DFT results

PBEsol gives neutral antisite Cu on the Ir sublattice in Cu7Ir (space group Fm-3m) (supercell size: 32 atoms) a mean density of states in a window of roughly ±0.4 eV centred on E_F of 0.440 states/eV per atom.

r2SCAN+rVV10 predicts that Sn replacing Ga in GaNTi2 MAX phase (1 in every 8 substituted) has a mean density of states in a window of roughly ±0.4 eV centred on E_F of 0.421 states/eV per atom.

r2SCAN gives Ti3Sn (space group Cmcm) a mean density of states in a window of roughly ±0.4 eV centred on E_F of 1.029 states/eV per atom.

HSE06 predicts that a neutral Se-on-I antisite (site 1 of 2) in Ba4PdSeI2 (space group P2/m) (32-atom cell) has a mean density of states in a window of roughly ±0.4 eV centred on E_F of 0.541 states/eV per atom.

vdW-DF2 predicts that Ti2VMo5 (space group I4/mmm) has a mean density of states in a window of roughly ±0.4 eV centred on E_F of 1.026 states/eV per atom.

r2SCAN+SOC predicts that Ge replacing C (next to 1 Nb and 3 Ta) in C4NbSiTa2 (space group P3m1) (1 in every 16 substituted) has a mean density of states in a window of roughly ±0.4 eV centred on E_F of 0.362 states/eV per atom.

r2SCAN+rVV10 predicts that neutral H at an interstitial site in BaO6PdSb (space group P312) (supercell size: 27 atoms) has a mean density of states in a window of roughly ±0.4 eV centred on E_F of 0.543 states/eV per atom.

TASK predicts that V2TaNb2C5 (space group C2/m) has a mean density of states in a window of roughly ±0.4 eV centred on E_F of 0.370 states/eV per atom.

BEEF-vdW gives a neutral Ge vacancy defect (site 8 of 8) in ordered Sn0.1875Si0.3125Ge0.5 (space group R3m) (supercell size: 48 atoms) a mean density of states in a window of roughly ±0.4 eV centred on E_F of 0.146 states/eV per atom.

PBEsol gives a neutral Si vacancy defect (site 1 of 2) in Si3Ti2 (space group Fmmm) (supercell size: 30 atoms) a mean density of states in a window of roughly ±0.4 eV centred on E_F of 0.506 states/eV per atom.

PBEsol gives Ge replacing C in CLa2MgMn (space group P4/mmm) (1 in every 6 substituted) a mean density of states in a window of roughly ±0.4 eV centred on E_F of 0.849 states/eV per atom, a spin polarization P close to the Fermi level of -27.71 %, a M_tot per cell of 8.468 μ_B and a largest atomic spin magnetic moment of 2.119 μ_B.

HSE06 gives N substituting for C (next to 4 Si) in HfWSi2C4 (space group P3m1) (1 in 16) a mean density of states in a window of roughly ±0.4 eV centred on E_F of 0.295 states/eV per atom.

LDA predicts that I replacing Te in TeV2 (space group P4/nmm) (1 in every 8 substituted) has a mean density of states in a window of roughly ±0.4 eV centred on E_F of 0.867 states/eV per atom.

PBEsol predicts that Zn replacing Pt in Pt4W (space group C2/m) (1 in every 24 substituted) has a mean density of states in a window of roughly ±0.4 eV centred on E_F of 0.704 states/eV per atom.

r2SCAN predicts that Bi replacing Mo (site 2 of 2) in HfMo2N6Nb3 (space group P3m1) (1 in every 8 substituted) has a mean density of states in a window of roughly ±0.4 eV centred on E_F of 0.349 states/eV per atom.

r2SCAN+SOC gives CaFeIrP2 (space group I-4m2) a mean density of states in a window of roughly ±0.4 eV centred on E_F of 0.359 states/eV per atom.

PBEsol gives a neutral La vacancy defect (site 1 of 7) in La13Zn2 (space group P-1) (supercell size: 30 atoms) a mean density of states in a window of roughly ±0.4 eV centred on E_F of 1.410 states/eV per atom.

WC gives Ti2Ag (space group I4/mmm) a mean density of states in a window of roughly ±0.4 eV centred on E_F of 0.834 states/eV per atom.

r2SCAN predicts that Rh substituting for Ir in L10 VIr (space group P4/mmm) (1 in 16) has a mean density of states in a window of roughly ±0.4 eV centred on E_F of 1.006 states/eV per atom.

PBEsol predicts that Y9AgPd5Cu3 (space group Cm) (close pair) has a mean density of states in a window of roughly ±0.4 eV centred on E_F of 0.692 states/eV per atom.

PBEsol gives a neutral Nb interstitial in TaNbN (space group P-3m1) (24-atom cell) a mean density of states in a window of roughly ±0.4 eV centred on E_F of 0.482 states/eV per atom.

BLYP gives Ti6NO2 (space group P-31m) a mean density of states in a window of roughly ±0.4 eV centred on E_F of 0.717 states/eV per atom.

AM05 predicts that Co substituting for Ru in Ca2RuNiGe2 (space group P-4m2) (1 in 4) has a mean density of states in a window of roughly ±0.4 eV centred on E_F of 0.688 states/eV per atom, a spin polarization P close to the Fermi level of -0.40 %, a M_tot per cell of 1.408 μ_B and a largest atomic spin magnetic moment of 0.895 μ_B.

PBEsol predicts that a neutral In vacancy defect (next to 12 Cu, 1 In and 3 Sn) in Cu8In3Sn (space group Cm) (supercell size: 36 atoms) has a mean density of states in a window of roughly ±0.4 eV centred on E_F of 0.300 states/eV per atom.

r2SCAN gives a neutral Ba vacancy defect in BaPPd2Sb (space group I4/mmm) (supercell size: 30 atoms) a mean density of states in a window of roughly ±0.4 eV centred on E_F of 0.438 states/eV per atom.

SOGGA gives a neutral Au vacancy defect in Ag2Au3Sr (space group P6/mmm) (supercell size: 36 atoms) a mean density of states in a window of roughly ±0.4 eV centred on E_F of 0.360 states/eV per atom.

LDA predicts that SnY6Zn5 (space group Immm) has a mean density of states in a window of roughly ±0.4 eV centred on E_F of 0.789 states/eV per atom.

BEEF-vdW predicts that Pd substituting for Ni in TaNbNi (space group Fmmm) (1 in 12) has a mean density of states in a window of roughly ±0.4 eV centred on E_F of 1.024 states/eV per atom.

PBEsol gives Al substituting for B in Sr2Pt6BSb (space group R-3m) (1 in 4) a mean density of states in a window of roughly ±0.4 eV centred on E_F of 0.423 states/eV per atom.

PBEsol gives CuNbSe2 (space group P6_3mc) a mean density of states in a window of roughly ±0.4 eV centred on E_F of 0.100 states/eV per atom.

PBEsol gives Mo replacing Nb in CuIn2Nb (space group P4/mmm) (1 in every 8 substituted) a mean density of states in a window of roughly ±0.4 eV centred on E_F of 0.411 states/eV per atom.

HSE06 gives NbRu6Ta2Ti3 (space group P-3m1) a mean density of states in a window of roughly ±0.4 eV centred on E_F of 0.746 states/eV per atom.